Crystal  Space group  Case  Method  Remark  Result
ordered Ba0.5Ca0.5Te  R3m, No. 160  on the lattice of BaSrTe2  AK13  -  calculated smallest direct gap 3.378 eV
PtTe2  P-3m1  -  PET-OMAD-S (machine-learned potential)  -  shear modulus (Hill average) 23.68 GPa; Young's modulus (Hill average) 63.09 GPa; elastic constant C11 149.9 GPa; elastic constant C12 54.09 GPa; elastic constant C13 51.47 GPa; elastic constant C33 51.52 GPa
Ir3S8  R-3, No. 148  -  PET-OMAD-S (machine-learned potential)  -  energy of formation -0.45 eV/atom
Mg3Cd3SeTe5  P3m1, No. 156  -  r²SCAN  without LO-TO splitting  top optical phonon 277 cm-1
ZnN  F-43m, No. 216  -  BEEF-vdW  without LO-TO splitting  top optical phonon 387 cm-1
Mg3ZnO2S2  Pmm2  -  LDA  -  highest zone-centre vibration of the computed cell 621.9 cm⁻¹
ordered Ga1.5Al0.5NP  P3m1, No. 156  -  PET-OMat-S (machine-learned potential)  -  elastic constant C44 45.28 GPa; Poisson's ratio (Hill average) 0.265; Vickers hardness (empirical estimate) 8.264 GPa; longitudinal speed of sound in a polycrystal 6.362 km/s; transverse speed of sound in a polycrystal 3.600 km/s; elastic Debye temperature 472.7 K
ordered Cs0.25Rb0.25K0.5CdAs  C2/m, No. 12  +2.4% uniaxial strain along [001]  r²SCAN  -  volume 32.1 Å³/atom
W2O2ClF5  C2/m, No. 12  -  HSE06  doubtful: it includes the strain energy of another functional's geometry  energy of formation -2.16 eV/atom
K3Co2BiO6  C2/m  -  TM  not the ground state  density of states within about 0.4 eV of the Fermi level 0.443 states/eV per atom; spin polarisation near the Fermi level -97.01 %; largest spin moment on one atom 2.639 μB
CdAlB4  Immm, No. 71  -  PBEsol+D3  -  density of states within about 0.2 eV of the Fermi level 0.145 states/eV per atom
Ni4Zn3Al  I4/mmm  at 7.5 GPa  HSE03  -  calculated band gap 0.00 eV